Calculated properties

Calculations on Cd3Zn2Se2Te3 (Imm2) (-2% biaxial strain in the (010) plane) with HSE yield a maximum first-shell Te–neighbour separation r_max of 2.791 angstrom and a relative change in the (010) interplanar spacing of 1.801 %.
With r²SCAN+rVV10, we obtain for PdTeO3 (P21/m) (-0.5% biaxial strain in the (001) plane) a maximum first-shell Te–neighbour separation r_max of 1.962 angstrom and a relative change in the (001) interplanar spacing of 0.418 %.
With HSE, we obtain for MgZn3S2Te2 (C2) (+1.6% [100] uniaxial strain) a maximum first-shell Te–neighbour separation r_max of 2.770 angstrom and an avg. transverse strain ε_T of -0.523 %.
Calculations on Bi2Te2O7 (C2/m) (-2% [100] uniaxial strain) with r²SCAN yield a maximum first-shell Te–neighbour separation r_max of 2.210 angstrom and an avg. transverse strain ε_T of 1.178 %.
With r²SCAN+D3(BJ), we obtain for Sb4Se4TeS (P2/m) (-1% biaxial strain in the (001) plane) a maximum first-shell Te–neighbour separation r_max of 3.095 angstrom and a relative change in the (001) interplanar spacing of 1.008 %.
Calculations on Cu2Ga2SeTe3 (C2) (-3.6% (001) biaxial strain) with HSE yield a maximum first-shell Te–neighbour separation r_max of 2.627 angstrom and a relative change in the (001) interplanar spacing of 3.297 %.
With r²SCAN+rVV10, we obtain for gamma-germanium monotelluride (+1% (001) biaxial strain) a maximum first-shell Te–neighbour separation r_max of 3.276 angstrom and a relative change in the (001) interplanar spacing of -0.365 %.
With r²SCAN+D3(BJ), we obtain for vulcanite CuTe (Pmmn) (+1.5% biaxial strain in the (001) plane) a maximum first-shell Te–neighbour separation r_max of 2.680 angstrom and a relative change in the (001) interplanar spacing of -1.485 %.